| Crystal | Symmetry | Case | Theory | Remark | Work function [eV] |
|---|---|---|---|---|---|
| Ti5In4Ga | P4/mmm | (110) surface, 8.3 Å film | vdW-DF3-opt2 | - | 4.28 |
| tetragonal Mg4AgIn5 | P4/mmm | (110)-oriented surface, 9.1 Å film | HSE03 | - | 4.03 |
| PdNiCu | I4mm | (110) surface, 9.4 Å film | DFT-HSE06 | doubtful: the cells may be in different spin or electronic states, so their differences needn't come from the stated change | 4.58 |
| Nb3MoRu2 | - | (010) film, about 13 Å thick ({110} on the underlying cubic axes), with Ir for the outermost Ru | DFT-HSE06 | - | 4.57 |
| orthorhombic PdIn2 | Fddd | (010)-oriented surface, 7.4 Å film | BEEF-vdW | - | 4.34 |
| rhombohedral PtPdSi4 | R-3m | (11-20)-oriented surface, 8.2 Å film | DFT-HSE06 | - | 4.66 |
| V4Mo5 | I4/mmm | (100) surface, 9.1 Å film | DFT-PBEsol | - | 3.92 |
| hexagonal WCo | P63/mmc | (10-10)-oriented surface, 4.1 Å film | DFT-r2SCAN | - | 4.56 |
| rhombohedral V2Mo2Al3 | R-3m | (0001)-oriented surface, 6.1 Å film | AM05 | - | 4.10 |
| hexagonal SrPt2Ge | P63/mmc | (11-20)-oriented surface, 10.8 Å film | DFT-HSE06 | - | 3.82 |
| trigonal Ti6In2O | P-3m1 | (10-10)-oriented surface, 20.3 Å film | vdW-DF3-opt2 | - | 4.35 |
| tetragonal Ca3CuN2O | P4/mmm | (110)-oriented surface, 12.3 Å film | DFT-r2SCAN | - | 3.37 |
| MoNi2 | - | (001) film, about 8 Å thick ({0001} on the underlying hexagonal axes), with Pd for the outermost Ni | DFT (LDA) | - | 5.40 |
| D019 Ti3Al | - | (10-11)-oriented surface, 13.5 Å film | DFT-r2SCAN | - | 3.97 |
| SrNiSi2 | - | (11-20) slab, about 10 Å thick (on the ordered crystal's own axes), with Ir for the outermost Ni | DFT-PBEsol | - | 3.47 |
| cubic Sc2RuIr | Fm-3m | (110)-oriented surface, 4.5 Å film | TM | - | 4.23 |
| hexagonal PdAg | P-6m2 | (11-20)-oriented surface, 7.0 Å film | DFT-r2SCAN | - | 4.30 |
| MgTiZn2 | - | (110) slab, about 9 Å thick | DFT-HSE06 | - | 4.35 |
| hexagonal Zr3In | P63/mmc | (0001)-oriented surface, 10.3 Å film | HSEsol | - | 4.07 |
| VCr | - | (010) slab, about 10 Å thick ({110} on the underlying cubic axes) | vdW-DF3-opt2 | - | 5.07 |
| hexagonal Sc8Te | P-62m | (10-10)-oriented surface, 7.2 Å film | vdW-DF2 | - | 3.63 |
| TiPtSe4 | - | Nb-for-Ti substitution (Nb_Ti) in a sheet, 1 in 6 | DFT-r2SCAN | - | 4.76 |
| Mg5CdS6 | - | (010) slab, about 11 Å thick ({110} on the underlying cubic axes), with Te for the outermost S | SG4 | - | 3.78 |
| trigonal RuIr | P-3m1 | (10-10)-oriented surface, 7.0 Å film | WC | - | 5.25 |
| orthorhombic LaCo2Ga5 | Immm | (010)-oriented surface, 13.7 Å film | HSE03 | - | 3.93 |
| LaCuNiGe2 | I-4m2 | (100) surface, 6.3 Å film | DFT-PBEsol | - | 3.91 |
| GdPdBi | - | (110) slab, about 12 Å thick | HSE12s | doubtful: this k-mesh is coarse for a metal | 3.58 |
| Ce2Si7 | Cmmm | (110) surface, 11.4 Å film | DFT-PBEsol | - | 4.32 |
| orthorhombic CoGa2Al6 | Immm | (010)-oriented surface, 11.9 Å film | DFT (LDA) | - | 4.22 |
| tetragonal LaTeSe2O | P4/nmm | (100)-oriented surface, 6.2 Å film | DFT-PBEsol | - | 4.46 |
| Ta3B2 | - | (101) slab, about 9 Å thick, with V for the outermost Ta | DFT-PBEsol | - | 4.14 |
| monoclinic Ca2AgCu2 | C2/c | (100)-oriented surface, 14.2 Å film | r2SCAN+rVV10 | - | 2.79 |